Computed values

Formula	Symmetry	Case	Theory	Remark	Result
MoSe2	-	neutral Mo-on-Se antisite in a sheet, under -1% of biaxial strain in its plane, 36-atom cell	DFT-PBE	-	net spin magnetisation per cell 2 μ_B; maximum local spin moment 1.389 μ_B
orthorhombic AlGa2InN10Sc6	Amm2	-	DFT-PBEsol	doubtful: the gap is so narrow that the bands may be inverted	harmonic mean of the directional hole effective masses 0.492 m_0
monoclinic GeSnTe3	P2_1/c	-	optB88-vdW	doubtful: the gap is so narrow that the bands may be inverted	harmonic mean of the directional hole effective masses 0.746 m_0
rhombohedral AlAsInP (11-20)	R3m	4.1 Å film	HSE06@PBE	-	calculated band gap 2.59 eV